Simulation summary

crystal & system & method & remark & Nb 3d core-level shift relative to the free NbF5 molecule (solid BE from EF, molecular BE from E_vac) [eV] \\
\hline
amorphous SiO2 capacitor with Ru(0001) electrodes and 1.1 excess O atoms per nm² & added Nb atom (bonded to 4 O at 1.80 to 1.98 Å; 2.5 Å into the amorphous SiO2 from the electrode's outer plane) at Nb on Si's site (2.5 Å into the amorphous SiO2 from the electrode's outer plane) in a stack & LAK ΔSCF on r²SCAN geometries & atoms' shifts narrowly missed their lab check; one small model of the interface; a final state screened by an electron from the metal, up to 1 eV under the poorly screened one; the oxide's binding energies are probably too high & -11.78 \\